Computed values

Q: What does CCSD(T)//ωB97X-D3(BJ) give for the gas-phase dissociation HfCl3(NH3) → HfCl2(NH3) + Cl (remark: not checked against measurements)?
A: The bond dissociation energy at 0 K is 5.33 eV.

Task: estimate the PBE0-D3(BJ)//ωB97X-D3(BJ) result for the gas-phase dissociation SeMeCl → SeMe + Cl (remark: not checked against measurements).
Answer: bond dissociation energy at 0 K 2.66 eV

Q: What does CCSD(T)//ωB97X-D3(BJ) give for the gas-phase dissociation V(O)Me3 → V(O)Me2 + CH3 (remark: not checked against measurements; some of this molecule's thresholds have a large triples correction)?
A: The bond dissociation energy at 0 K is 2.62 eV.

Q: What does ωB97M-V//ωB97X-D3(BJ) give for the splitting of a free WO$_{2}$I$_{2}$ molecule into neutral WO$_{2}$I and I fragments (remark: not checked against measurements)?
A: The bond dissociation energy at 0 K is 3.06 eV.

Task: estimate the r2SCAN-D4//ωB97X-D3(BJ) result for the gas-phase dissociation PO(OMe) → PO + OCH3 (remark: not checked against measurements).
Answer: bond dissociation energy at 0 K 4.11 eV

Q: What does ωB97M-V//ωB97X-D3(BJ) give for the gas-phase dissociation InMe2(NHtBu) → InMe2 + NHtBu (remark: not checked against measurements)?
A: The bond dissociation energy at 0 K is 3.03 eV.

Q: What does ωB97M-V//ωB97X-D3(BJ) give for cleavage of the ScCl$_{3}$–NH$_{3}$ bond in gas-phase ScCl$_{3}$(NH$_{3}$) (remark: not checked against measurements)?
A: The bond dissociation energy at 0 K is 1.56 eV.

Q: What does r2SCAN-D4//ωB97X-D3(BJ) give for the gas-phase dissociation RhCp(CO) → Rh(CO) + Cp (remark: not checked against measurements; a ground state's spin is unsure)?
A: The bond dissociation energy at 0 K is 3.03 eV.

Q: What does r2SCAN-D4//ωB97X-D3(BJ) give for the gas-phase dissociation SiCl2(SH) → SiCl2 + SH (remark: not checked against measurements)?
A: The bond dissociation energy at 0 K is 2.27 eV.

Task: estimate the ωB97M-V//ωB97X-D3(BJ) result for the gas-phase dissociation Ni(MeCp)(allyl) → Ni(allyl) + MeCp (remark: not checked against measurements).
Answer: bond dissociation energy at 0 K 3.69 eV

Q: What does CCSD(T)//ωB97X-D3(BJ) give for the splitting of a free CFI$_{3}$ molecule into neutral CFI$_{2}$ and I fragments (remark: not checked against measurements)?
A: The bond dissociation energy at 0 K is 1.79 eV.

Task: estimate the CCSD(T)//ωB97X-D3(BJ) result for the gas-phase dissociation WO2H2 → W(O)H2 + O (remark: not checked against measurements; some of this molecule's thresholds have a large triples correction).
Answer: bond dissociation energy at 0 K 7.53 eV

Q: What does ωB97M-V//ωB97X-D3(BJ) give for the gas-phase dissociation Hdmap → dmap + H (parent molecule: 1-dimethylamino-2-propanol, dmap: 1-dimethylamino-2-propoxyl radical) (remark: not checked against measurements)?
A: The bond dissociation energy at 0 K is 4.43 eV.

Q: What does B2GP-PLYP-D3(BJ)//ωB97X-D3(BJ) give for the gas-phase dissociation InH(OiPr) → In(OiPr) + H (remark: not checked against measurements)?
A: The bond dissociation energy at 0 K is 0.73 eV.

Q: What does ωB97M-V//ωB97X-D3(BJ) give for the gas-phase dissociation GeCl4(py) → GeCl3(py) + Cl (py: pyridine) (remark: not checked against measurements)?
A: The bond dissociation energy at 0 K is 3.32 eV.

Q: What does r2SCAN-D4//ωB97X-D3(BJ) give for the gas-phase dissociation SeMe(SMe) → Se(SMe) + CH3 (remark: not checked against measurements)?
A: The bond dissociation energy at 0 K is 2.02 eV.